## Pd₃Cs₂Se₄ [No. 69]
MS2 results
remark: doubtful: it includes the strain energy of another functional's geometry
E_f: -0.80 eV/atom

## Pd₃La₄O₈ [No. 139]
r²SCAN results
electronic DOS in a window of about ±0.4 eV centered on the Fermi energy: 0.147 states/eV per atom

## Sr2Ag2SiGe [P4mm]
r²SCAN results
calculated bandgap: 0.00 eV

## LaNi2As2 [I4/mmm]
HSEsol results
electronic DOS in a window of about ±0.2 eV centered on the Fermi energy: 0.289 states/eV per atom